Relaxed structures from a DFT study of Pd on Mg's site in MgZn3Se4 (P-43m)

They can include metastable forms and reference structures, such as a clean host or a free molecule. Learned potentials proposed many of the starting structures, and made any amorphous part.

A periodic cell (Mg11PdSe48Zn36, charge +2, atomic moments summing to 1.5 μB), relaxed in r2SCAN:
96
Lattice="5.7376 11.4751 5.7376 5.7376 5.7376 -11.4751 -5.7376 11.4751 -5.7376" pbc="T T T"
Pd 0.003 17.201 -17.202
Se 1.424 18.649 -15.783
Zn 2.883 11.473 -14.326
Zn 0.046 14.352 -14.331
Zn 2.874 17.189 -14.335
Se 4.254 18.677 -12.957
Se 1.469 15.752 -12.935
Se 4.261 24.413 -12.947
Mg 5.739 11.513 -11.471
Zn 2.873 14.346 -11.462
Mg 0.003 17.213 -11.456
Mg 5.74 17.223 -11.471
Zn 2.86 20.067 -11.473
Mg 5.736 22.943 -11.474
Zn 2.875 8.642 -11.427
Se 4.277 10.034 -10.003
Se 1.459 12.945 -10.007
Se -1.468 15.745 -9.989
Se 4.265 15.758 -10.007
Se 1.463 18.683 -9.998
Se 4.264 21.475 -10.012
Se 7.211 24.408 -9.997
Zn 2.871 5.809 -8.606
Zn -0.01 8.639 -8.584
Zn 5.695 8.628 -8.604
Zn -2.87 11.545 -8.6
Zn 2.862 11.498 -8.597
Zn 8.588 11.478 -8.619
Zn 0.022 14.361 -8.594
Zn 5.721 14.353 -8.615
Zn 2.862 17.219 -8.606
Zn 8.602 17.196 -8.605
Zn 5.726 20.08 -8.607
Zn 2.867 22.949 -8.622
Se 4.279 7.209 -7.197
Se 1.482 10.009 -7.204
Se 7.208 9.983 -7.226
Se -1.464 12.946 -7.191
Se 4.275 12.95 -7.203
Se 1.471 15.754 -7.192
Se 7.198 15.761 -7.205
Se 4.256 18.696 -7.199
Se 1.467 21.496 -7.213
Se 7.217 21.463 -7.196
Se 4.268 24.438 -7.226
Se 10.06 18.649 -7.15
Mg 5.748 11.475 -5.75
Zn -2.869 14.365 -5.774
Zn 8.595 14.355 -5.782
Zn 2.886 2.902 -5.742
Mg 0.001 5.744 -5.746
Zn -2.86 8.615 -5.688
Zn 2.875 8.627 -5.712
Mg 0.016 11.475 -5.731
Zn 2.869 14.344 -5.739
Mg -0.014 17.212 -5.724
Mg 5.72 17.227 -5.736
Zn 2.846 20.091 -5.747
Mg 5.727 22.956 -5.735
Se 1.467 7.208 -4.276
Se -1.464 10.014 -4.266
Se 4.281 10.017 -4.264
Se 1.475 12.946 -4.273
Se 7.225 12.968 -4.284
Se -1.492 15.721 -4.264
Se 4.26 15.759 -4.269
Se 10.052 15.777 -4.311
Se 7.197 18.703 -4.27
Se 1.45 18.706 -4.246
Se 4.229 21.493 -4.24
Zn 0.046 2.903 -2.862
Zn 2.877 5.761 -2.873
Zn 0.011 8.611 -2.863
Zn 5.733 8.607 -2.866
Zn 2.867 11.481 -2.873
Zn 0 14.33 -2.875
Zn 5.724 14.354 -2.887
Zn 2.851 17.211 -2.868
Zn -0.05 20.093 -2.875
Se 1.469 4.295 -1.459
Se -1.472 7.222 -1.47
Se 4.271 7.212 -1.461
Se 1.467 10.02 -1.47
Se 4.273 12.957 -1.479
Se 1.461 15.738 -1.471
Se 7.232 15.755 -1.505
Se 4.244 18.7 -1.464
Se 1.42 21.515 -1.418
Zn 2.859 8.615 -0.014
Mg 5.736 11.489 -0.015
Zn 2.866 14.343 -0.009
Se 1.471 7.229 1.473
Se 4.267 10.024 1.464
Se 1.486 12.951 1.488
Se 7.202 12.963 1.463
Se 4.277 15.726 1.482

A periodic cell (Mg11PdSe48Zn36, charge -2), relaxed in r2SCAN:
96
Lattice="5.7376 11.4751 5.7376 5.7376 5.7376 -11.4751 -5.7376 11.4751 -5.7376" pbc="T T T"
Se 1.444 18.648 -15.762
Zn 2.826 17.257 -14.375
Zn 2.893 22.952 -14.313
Se 1.465 15.725 -12.96
Se 4.266 12.921 -12.941
Se 4.28 18.677 -12.927
Se 4.274 24.427 -12.934
Mg 5.736 11.441 -11.472
Zn 2.853 14.335 -11.491
Mg -0.003 17.189 -11.497
Mg 5.735 17.2 -11.474
Zn 2.867 20.08 -11.483
Mg 5.735 22.954 -11.473
Se 4.27 9.978 -10.007
Se 1.469 12.928 -10.003
Se 7.206 12.921 -10.002
Se -1.469 15.726 -10.004
Se 4.269 15.721 -10.008
Se 1.464 18.666 -10.014
Se 7.186 18.675 -10.021
Se 4.257 21.479 -10.005
Se 7.197 24.421 -10.012
Zn 5.672 25.835 -8.651
Zn 5.789 8.555 -8.643
Zn 2.876 11.439 -8.619
Zn -0.02 14.309 -8.593
Zn 5.751 14.335 -8.59
Zn 2.87 17.195 -8.616
Zn 8.637 17.252 -8.57
Zn -0.006 20.06 -8.6
Zn 5.737 20.079 -8.616
Zn 2.852 22.94 -8.595
Zn 8.581 22.947 -8.624
Se 4.272 7.188 -7.219
Se 1.465 9.989 -7.202
Se 7.206 10.012 -7.193
Se -1.485 12.928 -7.196
Se 4.264 12.923 -7.208
Se 1.469 15.722 -7.213
Se 7.219 15.725 -7.206
Se 4.277 18.657 -7.217
Se 10.019 18.65 -7.19
Se 1.458 21.455 -7.195
Se 7.193 21.48 -7.214
Se 4.251 24.391 -7.186
Zn 2.879 8.572 -5.755
Zn 8.646 20.029 -5.789
Mg -0.028 11.45 -5.733
Mg 5.731 11.459 -5.728
Zn -2.915 14.292 -5.679
Zn 2.867 14.322 -5.735
Zn 8.648 14.371 -5.677
Mg 0.005 17.194 -5.739
Mg 5.761 17.194 -5.738
Zn 2.884 20.058 -5.734
Mg 5.734 22.931 -5.738
Zn 2.845 25.778 -5.715
Se 1.469 7.191 -4.265
Se -1.491 9.988 -4.265
Se 4.259 9.985 -4.264
Se 1.456 12.927 -4.267
Se 7.183 12.919 -4.256
Se -1.463 15.749 -4.263
Se 4.274 15.717 -4.275
Se 10.043 15.765 -4.305
Se 1.479 18.654 -4.29
Se 7.231 18.656 -4.275
Se 4.287 21.452 -4.274
Zn 2.852 5.701 -2.857
Zn -0.02 8.596 -2.881
Zn 2.857 11.458 -2.861
Zn -0.014 14.343 -2.865
Zn 8.649 17.132 -2.91
Zn 2.874 17.202 -2.879
Zn 5.756 20.04 -2.888
Zn 5.735 14.319 -2.849
Zn 0.054 20.101 -2.828
Zn 2.83 22.873 -2.816
Se 1.463 4.24 -1.463
Se 4.262 7.184 -1.467
Se 1.463 9.982 -1.466
Se 4.254 12.918 -1.453
Se 1.465 15.741 -1.475
Se 4.285 18.653 -1.481
Se 7.194 15.714 -1.447
Se 1.435 21.496 -1.438
Zn 2.822 20.098 -0.061
Pd 0 0.028 -0.012
Zn 2.879 8.597 0.018
Mg 5.734 11.456 0.032
Zn 2.854 14.342 0.006
Mg 5.733 17.194 0.002
Se 4.264 9.986 1.487
Se 7.199 12.918 1.5
Se 4.256 15.743 1.462
Zn 5.681 14.29 2.912

A periodic cell (Mg11PdSe48Zn36, charge -1, atomic moments summing to 0.8 μB), relaxed in r2SCAN:
96
Lattice="5.7376 11.4751 5.7376 5.7376 5.7376 -11.4751 -5.7376 11.4751 -5.7376" pbc="T T T"
Se 1.496 18.576 -15.706
Se 1.475 15.718 -12.934
Zn 2.866 14.315 -11.475
Mg 0.003 17.195 -11.481
Zn 2.871 20.07 -11.478
Se 4.282 9.945 -10.011
Se 1.478 12.908 -10.004
Se -1.46 15.721 -10.009
Se 4.271 15.715 -10.004
Se 1.471 18.669 -10.008
Se 4.265 21.483 -10.011
Zn 5.785 8.526 -8.627
Zn 2.885 11.42 -8.615
Zn 0.004 14.316 -8.605
Zn 5.74 14.314 -8.599
Zn 2.874 17.192 -8.614
Zn -0.006 20.061 -8.602
Zn 5.733 20.074 -8.619
Zn 2.864 22.946 -8.611
Zn 5.697 25.874 -8.65
Se 4.266 7.187 -7.196
Se 1.466 9.983 -7.198
Se 7.219 9.992 -7.21
Se -1.46 12.923 -7.209
Se 4.27 12.908 -7.205
Se 1.472 15.729 -7.209
Se 7.199 15.725 -7.216
Se 9.976 18.586 -7.23
Se 4.274 18.663 -7.216
Se 1.468 21.464 -7.21
Se 7.213 21.462 -7.224
Se 4.269 24.419 -7.22
Zn 8.638 20.005 -5.779
Mg 5.749 22.938 -5.768
Zn 2.869 8.58 -5.732
Pd -5.73 11.487 -5.736
Mg -0.006 11.457 -5.734
Mg 5.754 11.456 -5.733
Zn -2.897 14.254 -5.69
Zn 2.873 14.323 -5.744
Zn 8.651 14.413 -5.696
Mg 0.002 17.189 -5.723
Mg 5.746 17.195 -5.74
Zn 2.874 20.062 -5.741
Zn 2.861 25.802 -5.742
Se 1.471 7.171 -4.26
Se -1.459 9.979 -4.263
Se 4.268 9.993 -4.265
Se 1.468 12.931 -4.267
Se 7.215 12.949 -4.276
Se -1.477 15.725 -4.258
Se 4.267 15.725 -4.272
Se 9.997 15.827 -4.25
Se 1.465 18.679 -4.268
Se 7.199 18.667 -4.271
Se 4.293 21.462 -4.302
Zn 2.859 5.682 -2.852
Zn 0 8.578 -2.871
Zn 2.861 11.456 -2.864
Zn -0.003 14.333 -2.866
Zn 5.738 14.326 -2.866
Zn 2.866 17.207 -2.875
Zn 8.589 17.191 -2.859
Zn 5.734 20.065 -2.878
Zn 2.883 22.922 -2.888
Zn -2.845 11.452 -2.844
Zn -2.837 17.219 -2.838
Zn 0.048 20.142 -2.829
Se 1.463 4.205 -1.456
Se -1.467 7.173 -1.467
Se 4.27 7.17 -1.468
Se 1.471 9.978 -1.467
Se 4.262 12.926 -1.466
Se 1.465 15.745 -1.474
Se -1.451 18.718 -1.452
Se 4.262 18.676 -1.471
Se 1.497 21.545 -1.49
Se -1.447 12.934 -1.446
Se 7.18 15.725 -1.449
Mg 0.004 5.689 0.004
Zn 2.877 8.577 0.003
Mg 0.002 11.446 0.002
Mg 5.736 11.457 0.007
Zn 2.858 14.336 -0.007
Mg 0 17.224 -0.002
Mg 5.712 17.197 0.011
Zn 2.831 20.131 -0.044
Se 1.446 12.938 1.444
Se 1.472 7.175 1.471
Se 4.263 9.986 1.461
Se 7.208 12.926 1.461
Se 4.255 15.721 1.476
Se 1.457 18.708 1.454
Zn 2.851 11.467 2.848
Zn 2.846 17.212 2.843
Zn 5.697 14.261 2.903

A periodic cell (Mg11PdSe48Zn36, charge +1, atomic moments summing to 2.3 μB), relaxed in r2SCAN:
96
Lattice="5.7376 11.4751 5.7376 5.7376 5.7376 -11.4751 -5.7376 11.4751 -5.7376" pbc="T T T"
Zn 0.039 14.362 -14.339
Se 1.472 15.759 -12.938
Mg 0 11.476 -11.476
Zn 2.873 14.346 -11.468
Zn -2.852 14.354 -11.484
Mg 0.005 17.218 -11.457
Zn 2.863 20.076 -11.473
Zn 2.873 8.614 -11.433
Se 4.276 10.02 -10.005
Se 1.466 12.947 -10.01
Se -1.469 15.745 -10
Se 4.267 15.755 -10.006
Se 1.47 18.688 -10.001
Se 4.268 21.479 -10.009
Zn 2.874 5.779 -8.59
Zn -0.008 8.617 -8.588
Zn 5.708 8.612 -8.606
Zn -2.853 11.517 -8.603
Zn 2.865 11.488 -8.603
Zn 5.726 14.348 -8.613
Zn 0.015 14.356 -8.607
Zn 2.864 17.216 -8.604
Zn 8.603 17.19 -8.603
Zn 5.726 20.076 -8.604
Zn 2.867 22.949 -8.615
Se 4.28 7.212 -7.194
Se 1.477 10.007 -7.207
Se 7.209 9.991 -7.225
Se 4.274 12.948 -7.205
Se -1.456 12.951 -7.199
Se 1.469 15.754 -7.197
Se 7.199 15.756 -7.202
Se 4.259 18.689 -7.199
Se 1.469 21.488 -7.212
Se 7.22 21.46 -7.199
Se 4.278 24.434 -7.229
Zn -2.868 14.352 -5.771
Zn 8.605 14.353 -5.771
Mg 0 5.738 -5.738
Zn -2.865 8.626 -5.7
Zn 2.87 8.617 -5.724
Pd -5.73 11.467 -5.73
Mg 0.019 11.482 -5.737
Mg 5.745 11.476 -5.747
Zn 2.869 14.344 -5.741
Mg -0.007 17.215 -5.728
Mg 5.724 17.221 -5.732
Zn 2.852 20.085 -5.737
Se 1.468 7.208 -4.273
Se -1.458 10.02 -4.268
Se 4.279 10.015 -4.269
Se -4.298 12.924 -4.302
Se 1.474 12.951 -4.269
Se 7.226 12.962 -4.281
Se -1.487 15.729 -4.268
Se 4.262 15.751 -4.267
Se 10.027 15.778 -4.289
Se 7.201 18.686 -4.261
Se 4.251 21.487 -4.254
Se 1.456 18.701 -4.247
Zn 0.04 2.874 -2.867
Zn -2.861 5.732 -2.861
Zn 2.876 5.751 -2.873
Zn 0.009 8.605 -2.866
Zn 5.736 8.606 -2.868
Zn -2.862 11.454 -2.868
Zn 2.869 11.476 -2.875
Zn 0.002 14.339 -2.876
Zn 5.735 14.346 -2.884
Zn 2.861 17.212 -2.866
Zn -0.038 20.092 -2.869
Se 1.469 4.282 -1.466
Se -1.471 7.214 -1.472
Se 4.271 7.211 -1.462
Se 1.468 10.016 -1.472
Se -1.481 12.947 -1.482
Se 4.273 12.951 -1.479
Se 1.464 15.742 -1.47
Se 7.221 15.748 -1.487
Se -1.467 18.68 -1.465
Se 4.246 18.698 -1.459
Se 1.447 21.517 -1.449
Mg 0.003 5.756 0.001
Zn 2.862 8.611 -0.011
Mg 0.001 11.48 0.001
Mg 5.739 11.482 -0.014
Zn 2.868 14.338 -0.011
Mg 0.002 17.207 0.004
Se 1.472 7.22 1.471
Se 4.269 10.02 1.464
Se 1.484 12.947 1.485
Se 7.213 12.947 1.462
Se 4.275 15.723 1.481
Se 1.471 18.684 1.47
Zn 2.86 5.739 2.859
Se 4.311 12.914 4.311

A periodic cell (Mg5PdSe24Zn18, charge -2), relaxed in r2SCAN with forces of up to 0.12 eV/Å left:
48
Lattice="-5.7376 -5.7376 5.7376 -5.7376 5.7376 5.7376 -5.7376 0 -11.4751" pbc="T T T"
Se -7.199 1.422 -7.266
Zn -8.714 -2.971 -5.791
Mg -5.758 -0.038 -5.794
Zn -8.616 2.812 -5.813
Se -10.034 -4.275 -4.252
Se -7.227 -1.498 -4.317
Se -10.011 1.438 -4.296
Zn -11.54 2.922 -2.991
Zn -11.498 -2.874 -2.938
Zn -8.614 -0.029 -2.909
Zn -2.903 0.025 -2.901
Zn -5.769 2.863 -2.912
Se -7.217 -4.28 -1.48
Se -10.017 -1.466 -1.48
Se -4.301 -1.498 -1.518
Se -7.212 1.442 -1.491
Se -12.912 1.494 -1.517
Se -10.007 4.237 -1.504
Zn -8.597 -2.851 -0.011
Mg -5.767 -0.067 -0.013
Mg -11.505 0.001 -0.037
Zn -8.618 2.856 -0.029
Se -10.051 -4.272 1.404
Se -12.98 -1.479 1.427
Se -10.016 1.442 1.443
Se -4.297 1.417 1.412
Se -7.222 4.251 1.443
Se -7.181 -1.544 1.499
Zn -2.799 -0.091 2.733
Zn -8.601 -0.055 2.832
Zn -14.392 0.018 2.826
Zn -5.735 2.809 2.833
Zn -11.501 2.853 2.836
Zn -5.665 -3.074 3.043
Se -10.057 -1.471 4.236
Se -4.249 -1.434 4.228
Se -7.239 1.434 4.233
Se -4.296 4.134 4.236
Se -7.336 -4.302 4.282
Zn -8.619 -2.863 5.73
Mg -11.485 0.004 5.735
Mg -5.762 -0.03 5.712
Zn -8.534 2.941 5.745
Se -7.087 4.357 7.047
Se -9.987 1.493 7.126
Se -7.262 -1.432 7.213
Zn -8.78 0.053 8.732
Pd -10.762 0.679 10.668

A periodic cell (Mg11PdSe48Zn36, charge -1, atomic moments summing to 0.8 μB), relaxed in r2SCAN:
96
Lattice="5.7376 11.4751 5.7376 5.7376 5.7376 -11.4751 -5.7376 11.4751 -5.7376" pbc="T T T"
Se 1.529 18.598 -15.671
Zn 2.915 17.192 -14.29
Zn 2.899 22.959 -14.31
Se 4.271 12.912 -12.938
Se 1.477 15.723 -12.927
Se 4.302 18.687 -12.908
Pd 5.736 5.908 -11.466
Mg 5.74 11.428 -11.467
Zn 2.865 14.315 -11.472
Mg 0.004 17.199 -11.478
Zn 2.87 20.083 -11.473
Se 4.277 9.949 -10.009
Se 1.477 12.912 -9.999
Se -1.461 15.723 -10.007
Se 4.269 15.718 -10.003
Se 1.472 18.675 -10.006
Se 4.264 21.495 -10.008
Zn 5.695 25.888 -8.656
Zn 5.779 8.532 -8.622
Zn 2.884 11.424 -8.611
Zn 0.002 14.32 -8.602
Zn 5.737 14.315 -8.599
Zn 2.873 17.197 -8.613
Zn -0.007 20.064 -8.602
Zn 5.731 20.085 -8.617
Zn 2.861 22.957 -8.609
Se 9.942 18.604 -7.264
Se 4.267 7.193 -7.193
Se 1.466 9.986 -7.195
Se 7.215 10.001 -7.204
Se -1.461 12.928 -7.206
Se 4.268 12.913 -7.202
Se 1.471 15.734 -7.206
Se 7.193 15.726 -7.217
Se 4.273 18.669 -7.218
Se 1.466 21.471 -7.211
Se 7.207 21.475 -7.22
Se 4.268 24.433 -7.222
Zn 8.63 20.012 -5.779
Mg 5.742 22.95 -5.765
Zn 2.867 8.582 -5.729
Mg -0.007 11.462 -5.731
Mg 5.754 11.464 -5.728
Zn -2.889 14.267 -5.688
Zn 2.87 14.327 -5.742
Zn 8.658 14.424 -5.694
Mg 0.006 17.199 -5.719
Mg 5.746 17.203 -5.741
Zn 2.873 20.068 -5.742
Se 1.471 7.173 -4.257
Se -1.455 9.986 -4.254
Se 4.268 9.997 -4.265
Se 1.467 12.936 -4.264
Se 7.215 12.96 -4.278
Se -1.471 15.737 -4.256
Se 4.267 15.732 -4.274
Se 10.023 15.851 -4.279
Se 1.466 18.692 -4.266
Se 7.199 18.672 -4.269
Se 4.286 21.472 -4.297
Zn 2.86 5.684 -2.851
Zn -0.001 8.577 -2.869
Zn 2.86 11.459 -2.863
Zn 0.001 14.345 -2.865
Zn 5.737 14.331 -2.867
Zn 2.871 17.221 -2.877
Zn 8.603 17.189 -2.87
Zn 5.732 20.071 -2.879
Zn 2.87 22.921 -2.874
Zn 0.051 20.155 -2.821
Se 1.464 4.21 -1.452
Se 4.27 7.172 -1.468
Se 1.472 9.98 -1.466
Se 4.261 12.931 -1.467
Se 7.183 15.735 -1.455
Se 1.468 15.759 -1.475
Se -1.454 18.722 -1.454
Se 4.259 18.69 -1.47
Se 1.462 21.578 -1.456
Zn 2.876 8.576 0.002
Mg 0.003 11.446 0.004
Mg 5.736 11.465 0.009
Zn 2.859 14.347 -0.009
Zn 8.595 14.331 -0.005
Mg 0.001 17.236 0.001
Mg 5.713 17.208 0.004
Zn 2.824 20.15 -0.044
Se 1.439 12.95 1.438
Se 1.471 7.178 1.472
Se 4.261 9.988 1.456
Se 7.207 12.933 1.465
Se 4.255 15.734 1.472
Se 1.458 18.716 1.458
Zn 2.829 11.457 2.826
Zn 2.844 17.218 2.844
Zn 5.696 14.277 2.899

A periodic cell (Mg5PdSe24Zn18, atomic moments summing to 1.6 μB), relaxed in r2SCAN:
48
Lattice="-5.7376 -5.7376 5.7376 -5.7376 5.7376 5.7376 -5.7376 0 -11.4751" pbc="T T T"
Se -7.247 1.485 -7.213
Mg -5.783 -0.009 -5.76
Pd -11.475 -5.545 -5.731
Zn -8.615 -2.92 -5.736
Mg -11.474 -0.032 -5.737
Zn -8.639 2.9 -5.724
Se -12.946 -1.503 -4.264
Se -7.218 -1.497 -4.271
Se -10.01 1.46 -4.281
Se -9.926 -4.332 -4.193
Zn -11.462 -2.915 -2.881
Zn -14.345 -0.016 -2.85
Zn -8.604 -0.009 -2.879
Zn -2.936 -0.035 -2.935
Zn -11.456 2.897 -2.913
Zn -5.738 2.857 -2.87
Se -10 -1.483 -1.482
Se -4.279 -1.467 -1.461
Se -12.927 1.483 -1.502
Se -7.207 1.455 -1.47
Se -10.012 4.261 -1.46
Se -7.16 -4.271 -1.422
Se -15.814 -1.393 -1.391
Zn -8.604 -2.873 0.002
Mg -11.471 0.002 -0.02
Mg -5.741 0.003 0.024
Zn -8.605 2.856 0.001
Se -10.048 -4.272 1.426
Se -1.399 -1.397 1.396
Se -12.932 -1.468 1.467
Se -7.206 -1.485 1.488
Se -10.002 1.454 1.472
Se -4.279 1.484 1.501
Se -7.199 4.261 1.465
Zn -5.739 -2.918 2.879
Zn -14.275 -0.034 2.94
Zn -8.605 -0.01 2.88
Zn -2.862 -0.012 2.851
Zn -11.47 2.858 2.872
Zn -5.751 2.897 2.914
Se -7.278 -4.334 4.193
Se -9.991 -1.495 4.274
Se -4.263 -1.503 4.264
Se -7.198 1.459 4.281
Zn -8.589 -2.92 5.732
Zn -8.567 2.899 5.723
Mg -11.428 -0.012 5.764
Se -9.958 1.481 7.212

A periodic cell (Mg5PdSe24Zn18, charge +2, net moment 2 μB), relaxed in HSE06:
48
Lattice="-5.7376 -5.7376 5.7376 -5.7376 5.7376 5.7376 -5.7376 0 -11.4751" pbc="T T T"
Se -7.249 1.507 -7.166
Zn -8.585 -2.89 -5.796
Mg -5.779 -0.001 -5.706
Zn -8.603 2.922 -5.663
Se -10.032 -4.393 -4.286
Se -12.934 -1.49 -4.275
Se -7.252 -1.515 -4.278
Se -10.013 1.486 -4.286
Zn -2.942 -0.09 -2.94
Zn -8.608 -0.005 -2.877
Zn -5.731 2.846 -2.852
Zn -11.387 2.919 -2.878
Zn -11.52 -2.89 -2.849
Se -7.201 -4.274 -1.477
Se -9.998 -1.516 -1.507
Se -4.321 -1.451 -1.47
Se -12.899 1.508 -1.521
Se -7.214 1.452 -1.474
Se -10.013 4.296 -1.431
Zn -8.606 -2.893 -0.004
Mg -11.431 0.004 -0.04
Mg -5.78 -0.002 0.035
Zn -8.602 2.843 -0.005
Se -1.451 -1.311 1.445
Se -7.195 4.297 1.425
Se -10.01 -4.276 1.471
Se -7.213 -1.522 1.505
Se -12.889 -1.449 1.462
Se -9.992 1.454 1.467
Se -4.314 1.504 1.509
Zn -5.69 -2.894 2.845
Zn -11.478 2.843 2.844
Zn -14.267 -0.088 2.932
Zn -8.601 -0.005 2.871
Zn -2.94 0.086 2.936
Zn -5.816 2.916 2.865
Se -7.19 -4.394 4.29
Se -9.963 -1.51 4.273
Se -4.276 -1.491 4.269
Se -7.193 1.486 4.278
Pd -5.738 -5.721 5.736
Mg -11.432 0.004 5.701
Mg -5.736 0.005 5.736
Zn -8.601 2.923 5.651
Zn -8.627 -2.887 5.788
Se -9.956 1.511 7.164
Zn -8.531 0.081 8.532
Se -10.021 -1.321 10.022

A periodic cell (Mg5PdSe24Zn18, charge +1, net moment 3 μB), relaxed in HSE06 with forces of up to 0.14 eV/Å left:
48
Lattice="-5.7376 -5.7376 5.7376 -5.7376 5.7376 5.7376 -5.7376 0 -11.4751" pbc="T T T"
Zn -8.606 0.041 -8.603
Se -7.216 1.484 -7.188
Zn -8.598 -2.864 -5.779
Mg -5.745 0.005 -5.719
Zn -8.61 2.88 -5.697
Se -10.047 -4.305 -4.316
Se -7.22 -1.484 -4.282
Se -10.007 1.459 -4.276
Zn -11.507 -2.867 -2.865
Zn -8.599 -0.008 -2.867
Zn -2.875 -0.037 -2.876
Zn -11.425 2.88 -2.874
Zn -5.734 2.859 -2.863
Se -7.213 -4.278 -1.488
Se -10.008 -1.49 -1.485
Se -4.287 -1.458 -1.465
Se -12.926 1.486 -1.49
Se -7.204 1.463 -1.466
Se -10.015 4.287 -1.458
Zn -8.604 -2.883 -0.005
Mg -11.46 0.002 -0.021
Mg -5.75 0.002 0.015
Zn -8.604 2.865 -0.004
Se -1.43 -1.421 1.428
Se -9.994 -4.277 1.481
Se -12.923 -1.459 1.458
Se -7.201 -1.492 1.478
Se -10.004 1.463 1.46
Se -4.284 1.486 1.484
Se -7.195 4.286 1.451
Zn -5.701 -2.867 2.858
Zn -14.333 -0.037 2.868
Zn -8.61 -0.009 2.86
Zn -11.475 2.86 2.855
Zn -5.783 2.881 2.869
Se -7.161 -4.305 4.308
Se -9.991 -1.484 4.275
Se -4.259 -1.454 4.256
Se -7.202 1.46 4.268
Pd -5.74 -5.73 5.738
Mg -11.465 0.004 5.714
Mg -5.737 -0.001 5.735
Zn -8.602 2.879 5.689
Zn -8.611 -2.865 5.77
Se -7.215 -1.454 7.216
Se -9.994 1.484 7.182
Zn -8.603 0.043 8.596
Se -10.048 -1.413 10.047

A periodic cell (Mg5PdSe24Zn18, net moment 2 μB), relaxed in HSE06 with forces of up to 0.15 eV/Å left:
48
Lattice="-5.7376 -5.7376 5.7376 -5.7376 5.7376 5.7376 -5.7376 0 -11.4751" pbc="T T T"
Zn -8.673 0.042 -8.538
Se -7.204 1.477 -7.182
Zn -8.644 -2.916 -5.758
Zn -8.605 2.924 -5.753
Mg -5.747 -0.002 -5.719
Se -10.09 -4.365 -4.358
Se -12.897 -1.47 -4.313
Se -7.241 -1.487 -4.293
Se -10.013 1.521 -4.279
Zn -11.482 -2.917 -2.908
Zn -5.747 -2.867 -2.884
Zn -8.621 0.01 -2.889
Zn -11.49 2.93 -2.883
Zn -2.846 -0.003 -2.847
Se -7.216 -4.274 -1.486
Se -10.016 -1.489 -1.501
Se -4.287 -1.454 -1.474
Se -15.661 -1.386 -1.543
Se -12.918 1.481 -1.483
Se -7.204 1.463 -1.469
Se -10.011 4.288 -1.46
Zn -8.605 -2.865 -0.003
Mg -11.462 -0.002 -0.023
Mg -5.75 -0.006 0.018
Zn -8.604 2.872 -0.004
Se -9.995 -4.274 1.48
Se -12.924 -1.453 1.468
Se -7.195 -1.492 1.498
Se -1.543 -1.376 1.531
Se -10.004 1.463 1.463
Se -4.293 1.479 1.473
Se -7.199 4.289 1.455
Zn -14.366 -0.004 2.841
Zn -11.463 -2.865 2.877
Zn -5.726 -2.919 2.904
Zn -8.589 0.009 2.883
Zn -5.72 2.928 2.873
Se -9.972 -1.484 4.288
Se -4.31 -1.468 4.305
Se -7.197 1.522 4.273
Se -7.124 -4.364 4.355
Mg -11.464 0.002 5.716
Mg -5.736 0.051 5.734
Zn -8.602 2.927 5.746
Pd -5.733 5.537 5.731
Zn -8.568 -2.913 5.75
Se -10.002 1.48 7.178
Zn -8.535 0.038 8.529

A periodic cell (Mg5PdSe24Zn18, charge -1, net moment 1 μB), relaxed in HSE06:
48
Lattice="-5.7376 -5.7376 5.7376 -5.7376 5.7376 5.7376 -5.7376 0 -11.4751" pbc="T T T"
Se -7.228 1.476 -7.204
Mg -5.771 -0.005 -5.77
Zn -8.635 2.938 -5.784
Zn -8.644 -2.947 -5.713
Se -7.217 -1.474 -4.289
Se -10.017 1.512 -4.287
Se -9.973 -4.358 -4.234
Zn -11.444 -2.941 -2.907
Zn -5.746 -2.861 -2.865
Zn -14.294 -0.028 -2.909
Zn -8.623 0.011 -2.898
Zn -2.901 0.001 -2.914
Zn -11.518 2.935 -2.909
Se -10.019 -1.459 -1.483
Se -4.279 -1.458 -1.474
Se -12.923 1.471 -1.483
Se -7.201 1.462 -1.48
Se -10.006 4.264 -1.459
Se -7.169 -4.266 -1.423
Zn -8.606 -2.843 -0.003
Mg -11.478 0.008 -0.009
Mg -5.736 0.004 0.005
Zn -8.604 2.86 -0.003
Se -10.044 -4.266 1.418
Se -12.933 -1.457 1.469
Se -7.193 -1.462 1.48
Se -1.484 -1.364 1.48
Se -10.009 1.462 1.475
Se -4.287 1.468 1.473
Se -7.204 4.264 1.455
Zn -11.465 -2.859 2.859
Zn -5.765 -2.944 2.903
Zn -14.311 0.001 2.908
Zn -8.587 0.011 2.893
Zn -2.912 -0.026 2.899
Zn -5.69 2.932 2.898
Se -7.241 -4.359 4.232
Se -9.996 -1.471 4.285
Se -4.306 -1.508 4.303
Se -7.191 1.512 4.28
Pd -5.734 -5.706 5.732
Zn -8.568 -2.945 5.707
Mg -5.734 0.017 5.733
Mg -11.441 -0.002 5.767
Zn -8.571 2.942 5.775
Se -7.162 -1.508 7.162
Se -9.978 1.479 7.199
Se -9.982 -1.373 9.982

A periodic cell (Mg5PdSe24Zn18, charge -2), relaxed in HSE06:
48
Lattice="-5.7376 -5.7376 5.7376 -5.7376 5.7376 5.7376 -5.7376 0 -11.4751" pbc="T T T"
Se -10.017 -1.47 -7.194
Se -7.192 1.443 -7.236
Mg -5.73 0.004 -5.773
Zn -8.636 2.88 -5.824
Zn -8.656 -2.909 -5.699
Se -10.028 -4.292 -4.291
Se -7.186 -1.443 -4.278
Se -10.01 1.481 -4.282
Zn -11.437 -2.908 -2.923
Zn -5.736 -2.844 -2.853
Zn -8.616 0.012 -2.886
Zn -11.553 2.887 -2.909
Zn -14.381 -0.074 -2.825
Zn -2.825 0.052 -2.835
Se -4.247 -1.469 -1.465
Se -10.019 -1.435 -1.456
Se -12.962 1.453 -1.453
Se -7.193 1.473 -1.47
Se -10.01 4.26 -1.489
Se -7.192 -4.263 -1.447
Zn -8.605 -2.838 -0.003
Mg -11.505 0.008 0.009
Mg -5.707 0.007 -0.013
Zn -8.605 2.889 -0.004
Se -10.02 -4.263 1.443
Se -4.249 1.451 1.447
Se -12.965 -1.469 1.458
Se -7.192 -1.436 1.453
Se -10.016 1.474 1.464
Se -7.202 4.258 1.483
Zn -11.475 -2.843 2.846
Zn -2.828 -0.078 2.817
Zn -14.386 0.051 2.829
Zn -5.772 -2.91 2.919
Zn -8.595 0.012 2.88
Zn -5.658 2.884 2.9
Se -7.183 -4.292 4.287
Se -10.026 -1.442 4.274
Se -7.201 1.48 4.276
Se -4.305 4.289 4.305
Pd -5.725 -5.71 5.724
Zn -8.555 -2.908 5.693
Mg -5.736 -0.001 5.734
Mg -11.482 0.004 5.77
Zn -8.571 2.885 5.817
Se -7.192 -1.468 7.187
Se -10.016 1.447 7.228
Se -7.158 4.298 7.157
